compound & symmetry & case & theory & remark & result \\
\hline
triclinic Mg6S2Te3Se & P1 & - & optB86b-vdW & doubtful & harmonic mean of the directional hole effective masses 0.692 mₑ \\
monoclinic KZrSbO5 & C2/c & - & r²SCAN+D3(BJ)-ATM & doubtful & harmonic mean of the directional hole effective masses 0.756 mₑ \\
trigonal Rb2LaAgI6 & P-3m1 & - & r²SCAN+D4 & - & harmonic mean of the directional hole effective masses 1.148 mₑ \\
tetragonal Ba2PtSe & P4/mmm & - & r²SCAN & - & harmonic mean of the directional hole effective masses 0.350 mₑ \\
RbNaTeBr6 & P312 & - & GGA-PBEsol & doubtful & harmonic mean of the directional hole effective masses 5.337 mₑ \\
Al4PAsSb2 & Pmm2 & - & PBEsol+D4+SOC & - & harmonic mean of the directional hole effective masses 0.214 mₑ; VRH shear modulus G 33.95 GPa; Young's modulus (Voigt–Reuss–Hill average) 87.22 GPa; Poisson's ratio from the Hill-averaged bulk and shear moduli 0.285; H_V (empirical estimate) 5.126 GPa \\
InAl3PSb3 & R3m & - & LDA & - & harmonic mean of the directional hole effective masses 0.157 mₑ \\
MgCd2S3 & P3m1 & +2.4% biaxial strain in the (0001) plane & GLLB-SC & - & harmonic mean of the directional hole effective masses 0.499 mₑ \\
orthorhombic ordered Sn0.1Si0.5Ge0.4 & Imm2 & - & GGA-PBEsol & doubtful: the gap is so narrow that the bands may be inverted & harmonic mean of the directional hole effective masses 0.145 mₑ \\
trigonal SrGe2Se3 & P-3m1 & - & GGA-PBEsol & - & harmonic mean of the directional hole effective masses 0.290 mₑ; VRH shear modulus G 37.09 GPa; Young's modulus (Voigt–Reuss–Hill average) 91.60 GPa; C11 101.4 GPa; C12 24.60 GPa \\
rhombohedral CaMgAsI & R-3m & - & rVV10 & - & harmonic mean of the directional hole effective masses 0.465 mₑ; VRH shear modulus G 15.64 GPa; Young's modulus (Voigt–Reuss–Hill average) 39.62 GPa; C11 65.59 GPa; C12 21.17 GPa \\
rhombohedral SnGeSeTe & R3m & - & BEEF-vdW & - & harmonic mean of the directional hole effective masses 0.272 mₑ; VRH shear modulus G 16.55 GPa; Young's modulus (Voigt–Reuss–Hill average) 40.97 GPa; C11 67.85 GPa; C12 18.72 GPa \\